Simulation summary

Compound; Space group; Theory; Net moment [μB per atom]
NpOsPN; P4/nmm; r²SCAN; 0.72
TiBe3; R-3m; r²SCAN; 0.23
Ta5W4Mn; P4/mmm; r²SCAN; 0.00
RbNaFeCl4; P21; r2SCAN+U+rVV10; 0.00
Mn6SiB2; Immm; r²SCAN; 0.00
TlPdH2Cl8; P-1; r2SCAN+rVV10; 0.00
SrCaMn2O6; Cmmm; r2SCAN+U; 0.00
TaV2Al; P4/mmm; r²SCAN; 0.00
C14H12CoN2O10; P-1; r2SCAN+rVV10; 0.08
UPuRuPd; F-43m; r²SCAN; 0.00
Mn4ZnC2As; P-6m2; r²SCAN; 0.00
GdURu2; P4/mmm; r²SCAN; 2.10
CrNiPd14; Amm2; r²SCAN; 0.08
NbMoTe4; C2/m; r2SCAN+rVV10; 0.00
CaLa8Co4; C2/m; r²SCAN; 0.00
Fe6Co; I4/mmm; r²SCAN; 2.53
Fe2CrBr8; Cm; r2SCAN+U+rVV10; 0.00
ZrNbMn4; C2/m; r²SCAN; 0.00
La2Y3Sc; C2/c; r²SCAN; 0.00
BaSrMnTe3; Pnma; r2SCAN+rVV10; 0.00
Ac5Zr2O12; C2/m; r²SCAN; 0.05
Ag6MgMo10O33; P1; r2SCAN+U; 0.00
Sr2LaFe3O9; P-3m1; r2SCAN+U; 0.00
KCaNpCl6; P-31c; r2SCAN+U; 0.44